First-principles data

crystal; symmetry; system; measured; functional; remark; result
WTiB; Cmcm; -; -; r2SCAN; -; "degree of elongation of the equilibrium particle shape 1.04; degree of flatness of the equilibrium particle shape 1.02; Wulff area fraction of the main facet family 33 %; Wulff-averaged surface energy 3.282 J/m^2; E_f of a 5 nm nanoparticle -0.293 eV per atom; equilibrium crystal shape (ECS) sphericity Ψ 0.96"
BaAg5; P6/mmm; -; -; r2SCAN; -; bulk modulus 62 GPa
2H-AlAuO₂; P6₃/mmc; -; -; r²SCAN, averaged at 300 K, over all directions; -; average effective mass of holes 0.98 m_e
Au₇CaBa₁₂; R3̄; -; -; r2SCAN; -; bulk modulus 16 GPa
CuNiMnO4; P4122; -; -; r²SCAN+U; -; bulk modulus 183 GPa
In₂SbS; P4/mmm; -; -; r²SCAN+rVV10; -; average volume per atom 24.9 A^3/atom
InAsTe3; R3m; -; -; r²SCAN+rVV10; -; "D_calc 6.37 g/cm3; energy above the convex hull of competing phases 42 meV atom⁻¹; cohesive energy Ec 2.80 eV per atom"
Mn₂Hf; P6₃/mmc; (101̄2)-oriented surface; -; r2SCAN; -; surface energy γ 2.17 J/m^2
AuPt₂H₂; I4/mmm; (114)-oriented surface; -; RPBE; -; energy of hydrogen adsorption with the revised Perdew–Burke–Ernzerhof (RPBE) functional -0.08 eV
RaAu2Bi4; P42/mnm; (201) surface; -; r²SCAN+rVV10; perhaps lowered by a distortion; surface energy γ 0.52 J/m^2
AlMnCo₂; P4/mmm; -; AlMnCo2 (Fm-3m): saturation magnetisation 0.988 T (bulk); r2SCAN; -; "max. atomic moment 3.17 Bohr magnetons; net magnetization 0.00 T; spin polarization ratio at the Fermi energy (absolute value) 0.00 %; energy by which FM order is favored over the best competing order -24 meV per magnetic atom"
SrNb8O14; Pbam; -; -; PBEsol; -; "D_calc 6.29 g/cm3; energy above the convex hull of competing phases -22 meV atom⁻¹"
ZrPbO₄; Cmmm; (100)-oriented surface; -; r²SCAN+rVV10; -; "E_vac − E_CBM (semilocal DFT) 6.16 eV; ionisation potential from a semi-local functional 7.62 eV"
Mo₄Cs₂O₁₃; P1̄; -; -; DD-r²SCANH with spin-orbit coupling; -; calculated band gap 5.99 eV
In₅AgS₈; Pmma; (011)-oriented surface; -; r2SCAN; perhaps lowered by a distortion; surface energy γ 0.47 J/m^2
Cr₆O₁₁; P1̄; -; -; r²SCAN+U; -; magnetic moment 0.82 μB per atom